Computed values

r²SCAN on HSE06 geometries run on wurtzite AlN [P63mc], Zr on Al's site next to Zr on Al's site, charge -1, spin 1/2, about Cs symmetry, nucleus: N with 3 Al at 1.83 to 1.87 Å and 1 Zr at 2.12 Å, 2.12 Å from the atom with the most spin, mean of 2 alike (remark: in a test radical the isotropic part was over 25% off the all-electron value) finished: ¹⁴N isotropic hyperfine coupling constant = 2.56 MHz, ¹⁴N anisotropic hyperfine constant b (A∥ = a + 2b) = 1.18 MHz
PBEsol on HSE06 geometries run on wurtzite gallium nitride, Be_Ga–Mn_Ga, charge -1, spin 2, about Cs symmetry, nucleus: N with 1 Be at 1.83 Å, 1 Mn at 1.92 Å and 2 Ga at 1.97 Å, 1.92 Å from the atom with the most spin finished: ¹⁴N isotropic hyperfine coupling constant = -1.92 MHz, ¹⁴N anisotropic hyperfine constant b (A∥ = a + 2b) = -1.41 MHz, atomic spin population (Voronoi partitioning) = -0.004 electrons